Calculated properties

formula	symmetry	case	functional	remark	result
Mg₃Zn₄S₅Se₂	R3m	antimony on the selenium site (next to 4 Mg), 1 in 6	SOGGA	doubtful: the moment doesn't fit the electron count, so bands are partly filled on this k-mesh	net spin magnetic moment per cell 0.752 μB; largest on-site spin moment 0.198 μB
ordered In₀.₂₅Al₀.₇₅P₀.₇₅As₀.₂₅	C2	neutral vacancy on the aluminum sublattice (next to 1 As and 3 P), 48-atom cell	AK13	-	net spin magnetic moment per cell 1 μB; largest on-site spin moment 0.157 μB
Ba₂CuF₆	Cmce	neutral vacancy on the fluorine sublattice (5-fold site), 36-atom cell	r2SCAN0	-	net spin magnetic moment per cell 3 μB; largest on-site spin moment 0.850 μB
K2Cu3Se4O12	P-1	neutral Cu vacancy (site 1 of 2), 42-atom cell	r2SCAN+D4	-	net spin magnetic moment per cell 3 μB; largest on-site spin moment 0.723 μB
akimotoite (MgSiO₃)	R3̄	niobium on the silicon site, 1 in 8	PBEsol+U	-	net spin magnetic moment per cell 1 μB; largest on-site spin moment 0.736 μB
cryolite (Na₃AlF₆)	-	lead on the aluminum site, 1 in 4	r2SCAN+rVV10	-	net spin magnetic moment per cell 1 μB; largest on-site spin moment 0.235 μB
AuAl	Pnma	iron on the gold site, 12.5% Fe	AM05	doubtful	net spin magnetic moment per cell 1.309 μB
Hf₅MnSb₂	C2/c	neutral vacancy on the hafnium sublattice (15-fold site), 32-atom cell	r2SCAN meta-GGA	doubtful	net spin magnetic moment per cell 6.063 μB
wadsleyite (Mg₂SiO₄)	-	gallium on the silicon site, 1 in 4	r2SCAN-L	-	net spin magnetic moment per cell 1 μB; largest on-site spin moment 0.510 μB
ZnBr₂	-	neutral zinc on the bromine site in a sheet, 36-atom cell	DFT (PBEsol)	-	net spin magnetic moment per cell 1 μB; largest on-site spin moment 0.116 μB
defect chalcopyrite MnGa₂Se₄	-	aluminum on the manganese site, 1 in 5	vdW-DF-cx	-	net spin magnetic moment per cell 19.07 μB; largest on-site spin moment 4.260 μB
Rb₃MgH₅	I4/mcm	gold on the magnesium site, 1 in 4	r2SCAN+D3(BJ)	-	net spin magnetic moment per cell 1 μB; largest on-site spin moment 0.117 μB
thortveitite (Sc₂Si₂O₇)	-	germanium on the scandium site, 1 in 6	DFT (PBEsol)	-	net spin magnetic moment per cell 0.999 μB; largest on-site spin moment 0.334 μB
triclinic CuWO4	P-1	Mn substituting for Cu, 1 in 4	r2SCAN+rVV10	not the ground state; doubtful: the moment doesn't fit the electron count, so bands are partly filled on this k-mesh	net spin magnetic moment per cell 6.636 μB; largest on-site spin moment 3.695 μB
ZnSiO₃	Ibam	iron on the silicon site, 1 in 8	r2SCAN meta-GGA	-	net spin magnetic moment per cell 4 μB; largest on-site spin moment 3.161 μB
ScPS₄	-	lead on the scandium site in a sheet, 1 in 6	DFT-LDA	-	net spin magnetic moment per cell 0.999 μB; largest on-site spin moment 0.183 μB
CdAt₃	C2	tellurium on the astatine site (site 1 of 4), 1 in 24	DFT-LDA	-	net spin magnetic moment per cell 1 μB; largest on-site spin moment 0.725 μB
K₂MgCl₂I₂	I4/mmm	sulfur on the chlorine site, 1 in 10	DFT-LDA	-	net spin magnetic moment per cell 1 μB; largest on-site spin moment 0.608 μB
In₅AlAs₆	P31m	neutral vacancy on the arsenic sublattice (site 3 of 3), 36-atom cell	r2SCAN meta-GGA	doubtful	net spin magnetic moment per cell 0.250 μB; largest on-site spin moment 0.020 μB
CaPtF₆	R3̄	aluminum on the platinum site, 1 in 4	DFT (PBEsol)	-	net spin magnetic moment per cell 1 μB; largest on-site spin moment 0.135 μB
BaMnAs2O8	C2/m	neutral O vacancy (site 1 of 3), 36-atom cell	DFT (PBEsol)	not the ground state	net spin magnetic moment per cell 9 μB; largest on-site spin moment 2.564 μB
ordered ZnCl₁.₅Br₀.₅	Pmm2	antimony on the zinc site (next to 2 Br and 2 Cl), 1 in 8	mTASK	-	net spin magnetic moment per cell 0.997 μB; largest on-site spin moment 0.425 μB
ordered Cd₀.₅Zn₀.₅S₀.₇₅Se₀.₂₅	P2	antimony on the selenium site, 1 in 4	r2SCAN meta-GGA	-	net spin magnetic moment per cell 1 μB; largest on-site spin moment 0.259 μB
MgO	Ibam	nitrogen on the oxygen site (site 1 of 3), 1 in 24	r2SCAN+rVV10	-	net spin magnetic moment per cell 1 μB; largest on-site spin moment 0.529 μB